{"formula": "Al4CuNiWRu", "sg": "Fmm2", "xc": "hybrid DFT (HSE06)", "remark": "doubtful: it includes the strain energy of another functional's geometry", "energy of mixing ΔE_mix (reference states: Ru2NiCuAl4 and W2NiCuAl4, both in space group Pmmm) [meV/atom]": 27.05}